{"compound": "Cd₄OS₃", "space_group": "Pmn2₁", "system": "temperature: 300 K", "method": "DFT (r2SCAN)", "lattice contribution to the thermal conductivity along a within one grain of size 100 nm [W m-1 K-1]": 2.9, "κL ∥ b (within one 100 nm grain) [W m-1 K-1]": 2.6, "κL along c in a single 100 nm grain [W m-1 K-1]": 3.2}
{"compound": "wurtzite-stannite Ag₂ZnGeS₄", "system": "temperature: 300 K", "method": "DFT (r2SCAN)", "lattice contribution to the thermal conductivity along a within one grain of size 100 nm [W m-1 K-1]": 1.2, "κL ∥ b (within one 100 nm grain) [W m-1 K-1]": 0.59, "κL along c in a single 100 nm grain [W m-1 K-1]": 0.77}
{"compound": "NdBi₂O₄I", "space_group": "P4/mmm", "system": "temperature: 600 K", "method": "DFT (r2SCAN)", "lattice contribution to the thermal conductivity along a within one grain of size 100 nm [W m-1 K-1]": 3.0, "κL ∥ b (within one 100 nm grain) [W m-1 K-1]": 3.0, "κL along c in a single 100 nm grain [W m-1 K-1]": 0.58}
{"compound": "Li₂GaAlSe₄", "space_group": "I4̄", "system": "temperature: 600 K", "method": "DFT (r2SCAN)", "lattice contribution to the thermal conductivity along a within one grain of size 100 nm [W m-1 K-1]": 2.5, "κL ∥ b (within one 100 nm grain) [W m-1 K-1]": 2.5, "κL along c in a single 100 nm grain [W m-1 K-1]": 3.3}
{"compound": "MgZnSi₂O₆", "space_group": "C2/c", "system": "temperature: 300 K", "method": "DFT (r2SCAN)", "lattice contribution to the thermal conductivity along a within one grain of size 100 nm [W m-1 K-1]": 3.6, "κL ∥ b (within one 100 nm grain) [W m-1 K-1]": 3.1, "κL along c in a single 100 nm grain [W m-1 K-1]": 7.4}
{"compound": "MgPd₃O₆", "space_group": "Cmmm", "system": "temperature: 300 K", "method": "DFT (r2SCAN)", "lattice contribution to the thermal conductivity along a within one grain of size 100 nm [W m-1 K-1]": 12, "κL ∥ b (within one 100 nm grain) [W m-1 K-1]": 10, "κL along c in a single 100 nm grain [W m-1 K-1]": 17}
{"compound": "Ti₂Pt₂GaSb", "space_group": "I4̄2d", "system": "temperature: 300 K", "method": "DFT (r2SCAN)", "lattice contribution to the thermal conductivity along a within one grain of size 100 nm [W m-1 K-1]": 6.9, "κL ∥ b (within one 100 nm grain) [W m-1 K-1]": 6.9, "κL along c in a single 100 nm grain [W m-1 K-1]": 6.4}
{"compound": "Cd4TeSeS2", "space_group": "I-42m", "system": "at 300 K", "method": "r2SCAN+rVV10", "lattice contribution to the thermal conductivity along a within one grain of size 100 nm [W m-1 K-1]": 2.3, "κL ∥ b (within one 100 nm grain) [W m-1 K-1]": 2.3, "κL along c in a single 100 nm grain [W m-1 K-1]": 1.8}
{"compound": "SrHgGeSe₄", "space_group": "Ama2", "system": "temperature: 300 K", "method": "r2SCAN+rVV10", "lattice contribution to the thermal conductivity along a within one grain of size 100 nm [W m-1 K-1]": 0.43, "κL ∥ b (within one 100 nm grain) [W m-1 K-1]": 0.45, "κL along c in a single 100 nm grain [W m-1 K-1]": 0.54}
{"compound": "Na₃IrO₄", "space_group": "Cmmm", "system": "temperature: 300 K", "method": "DFT (r2SCAN)", "lattice contribution to the thermal conductivity along a within one grain of size 100 nm [W m-1 K-1]": 3.5, "κL ∥ b (within one 100 nm grain) [W m-1 K-1]": 3.4, "κL along c in a single 100 nm grain [W m-1 K-1]": 12}
{"compound": "Ca₂OTe", "space_group": "P4/nmm", "system": "temperature: 300 K", "method": "DFT (r2SCAN)", "lattice contribution to the thermal conductivity along a within one grain of size 100 nm [W m-1 K-1]": 4.5, "κL ∥ b (within one 100 nm grain) [W m-1 K-1]": 4.5, "κL along c in a single 100 nm grain [W m-1 K-1]": 2.7}
{"compound": "Sr₅SnTe₆", "space_group": "C2/m", "system": "temperature: 300 K", "method": "r2SCAN+rVV10", "lattice contribution to the thermal conductivity along a within one grain of size 100 nm [W m-1 K-1]": 2.5, "κL ∥ b (within one 100 nm grain) [W m-1 K-1]": 2.2, "κL along c in a single 100 nm grain [W m-1 K-1]": 2.5}
{"compound": "BaIn₂Si₃O₁₀", "space_group": "P2₁/m", "system": "temperature: 300 K", "method": "DFT (r2SCAN)", "lattice contribution to the thermal conductivity along a within one grain of size 100 nm [W m-1 K-1]": 2.5, "κL ∥ b (within one 100 nm grain) [W m-1 K-1]": 2.4, "κL along c in a single 100 nm grain [W m-1 K-1]": 3.0}
{"compound": "yttrium fluorosulfide", "space_group": "R3̄m", "system": "temperature: 600 K", "method": "DFT (r2SCAN)", "lattice contribution to the thermal conductivity along a within one grain of size 100 nm [W m-1 K-1]": 2.7, "κL ∥ b (within one 100 nm grain) [W m-1 K-1]": 2.7, "κL along c in a single 100 nm grain [W m-1 K-1]": 1.9}
{"compound": "Ca6SeS5", "space_group": "C2/m", "system": "at 600 K", "method": "DFT (r2SCAN)", "lattice contribution to the thermal conductivity along a within one grain of size 100 nm [W m-1 K-1]": 3.5, "κL ∥ b (within one 100 nm grain) [W m-1 K-1]": 3.3, "κL along c in a single 100 nm grain [W m-1 K-1]": 3.6}
{"compound": "YHfSbO₆", "space_group": "P3̄1c", "system": "temperature: 600 K", "method": "DFT (r2SCAN)", "lattice contribution to the thermal conductivity along a within one grain of size 100 nm [W m-1 K-1]": 3.3, "κL ∥ b (within one 100 nm grain) [W m-1 K-1]": 3.3, "κL along c in a single 100 nm grain [W m-1 K-1]": 2.6}